Crystal & Symmetry & System & Functional & Remark & Electronic density of states near the Fermi level (within about 0.2 eV) [states/eV per atom] \\
\hline
Nb$_{3}$As & Pm$\bar{3}$n & strained +3.38% in shear between [001] and [110] & DFT-PBE & doubtful & 0.471 \\